DFT results

Task: estimate the r2SCAN meta-GGA result for the P-doped (11-23)[1-100] symmetric tilt GB in hcp Ru (substitutional at the most open Ru site, one solute per 0.83 nm²) (remark: this method missed its lab check).
Answer: E_seg relative to a substitutional site in bulk Ru (negative if bound) -0.97 eV

Task: estimate the r2SCAN meta-GGA result for Co-segregated Ru(0001)/wz-AlN(000-1) coincidence interface, N-terminated (one solute per 0.76 nm² of interface, lattice-matched at 4:3 surface cells with a 30° twist, mismatch strain of 0.5% and 0.5% taken up by AlN) (remark: not checked against measurements; an idealized interface, with no sites tried inside the AlN).
Answer: solute segregation energy to the lowest-energy site from a substitutional site in bulk Ru (negative if bound) -0.41 eV

Task: estimate the DFT (PBEsol) result for Ag at the coincidence interface of Ru(0001) with β-Si3N4(0001) (one solute atom per 1.58 nm², matched at 25:3 surface cells, rotated by 30°, Si3N4 strained by 2.6% and 2.6%) (remark: not checked against measurements; an idealized interface, with no sites tried inside the Si3N4).
Answer: solute segregation energy to the lowest-energy site from a substitutional site in bulk Ru (negative if bound) -1.48 eV

Q: What does DFT (PBEsol) give for W segregant at the N-terminated Ru(0001)/TiN(111) coincidence interface (one solute per 1.01 nm² of interface, lattice-matched at 16:13 surface cells with a 13.9° twist, mismatch strain of 0.3% and 0.3% taken up by TiN) (remark: not checked against measurements; an idealized interface, with no sites tried inside the TiN)?
A: The solute segregation energy to the lowest-energy site from a substitutional site in bulk Ru (negative if bound) is -1.06 eV.